Computed values

DFT (PBEsol) run on CsKO (space group C2/m), neutral vacancy on the K sublattice (V_K), 36-atom supercell finished: avg. 1NN radial relaxation around the defect (+ outward, − inward) = 0.399 angstrom, maximum change in position of a host atom = 0.440 angstrom
DFT (r2SCAN) run on Sc5SbTe5 (space group P-1), neutral vacancy on the Te sublattice (V_Te) (site 2 of 3), 33-atom supercell finished: avg. 1NN radial relaxation around the defect (+ outward, − inward) = 0.045 angstrom, maximum change in position of a host atom = 0.082 angstrom
DFT (PBEsol) run on GdAgCu4 (space group F-43m), neutral vacancy on the Cu sublattice (V_Cu), 24-atom supercell finished: avg. 1NN radial relaxation around the defect (+ outward, − inward) = 0.001 angstrom, maximum change in position of a host atom = 0.052 angstrom
DFT (r2SCAN) run on Sr2Pt4NiSi3 (space group P-4m2), neutral Si vacancy (5-fold site), 30-atom cell finished: avg. 1NN radial relaxation around the defect (+ outward, − inward) = 0.155 angstrom, maximum change in position of a host atom = 0.608 angstrom
DFT (r2SCAN) run on YZr2Pd9 (space group P4/mmm), neutral vacancy on the Pd sublattice (V_Pd) (site 2 of 4), 24-atom supercell finished: avg. 1NN radial relaxation around the defect (+ outward, − inward) = -0.025 angstrom, maximum change in position of a host atom = 0.038 angstrom
DFT (r2SCAN) run on MnPdAl2 (space group P4/mmm), neutral Mn-on-Pd antisite, 32-atom cell finished: avg. 1NN radial relaxation around the defect (+ outward, − inward) = 0.006 angstrom, maximum change in position of a host atom = 0.053 angstrom
DFT (r2SCAN) run on Ga2Al4As3Sb3 (space group Pm), neutral Al antisite on the As site (Al_As) (site 1 of 3), 24-atom supercell finished: avg. 1NN radial relaxation around the defect (+ outward, − inward) = 0.034 angstrom, maximum change in position of a host atom = 0.146 angstrom
r2SCAN+D3(BJ) run on Hf2Se3Te (space group P2/m), neutral Se vacancy (site 3 of 3), 24-atom cell finished: avg. 1NN radial relaxation around the defect (+ outward, − inward) = 0.071 angstrom, maximum change in position of a host atom = 0.134 angstrom
DFT (r2SCAN) run on In3GaAl2Sb6 (space group P2), neutral vacancy on the Sb sublattice (V_Sb) (next to 1 Al, 1 Ga and 2 In), 24-atom supercell finished: avg. 1NN radial relaxation around the defect (+ outward, − inward) = -0.064 angstrom, maximum change in position of a host atom = 0.693 angstrom
DFT (r2SCAN) run on TaRhNi4 (space group F-43m), neutral vacancy on the Rh sublattice (V_Rh), 24-atom supercell finished: avg. 1NN radial relaxation around the defect (+ outward, − inward) = -0.006 angstrom, maximum change in position of a host atom = 0.027 angstrom
r2SCAN+rVV10 run on BN (space group P-6m2), neutral vacancy on the B sublattice (V_B) (site 2 of 2), 48-atom supercell finished: avg. 1NN radial relaxation around the defect (+ outward, − inward) = 0.066 angstrom, maximum change in position of a host atom = 0.066 angstrom
hybrid DFT (HSE06) run on GaAlBN3 (space group Cmc21), neutral Al-on-B antisite, 24-atom cell finished: avg. 1NN radial relaxation around the defect (+ outward, − inward) = 0.183 angstrom, maximum change in position of a host atom = 0.221 angstrom